Computed values

When the reaction Mo((CH3)3CN)2(N(CH3)2)2* → Mo((CH3)3CN)2(N(CH3)2)* + N(CH3)2* on Mo(110) precovered with 3.4 N(CH3)2 per nm² (slab cell with a surface area of 1.75 nm²) is calculated with harmonic transition-state theory on RPBE//rev-vdW-DF2 (remark: may be too fast, as any rise to the separated fragments isn't counted; the reactant is unbound in this method, so this means little), the log10 of the forward rate constant in s⁻¹ at 200 °C is -45.8, the log10 of the forward rate constant in s⁻¹ at 300 °C is -36.7 and the log10 of the forward rate constant in s⁻¹ at 400 °C is -30.4. We ran harmonic transition-state theory on rev-vdW-DF2 on the surface step CH₃C(C)C(C)CH₂* + O* → CH₂C(C)C(C)CH₂* + OH* on the (0001) face of ruthenium (remark: this method missed its lab check on barriers) and found that its log10(kf/s⁻¹) at 200 °C, per site at unit coverages is -3.2, its log10(kf/s⁻¹) at 300 °C, per site at unit coverages is -0.4, its log10(kf/s⁻¹) at 400 °C, per site at unit coverages is 1.5 and its log10 of the site-normalized backward rate constant in s⁻¹ at unit coverages, 300 °C is 5.6.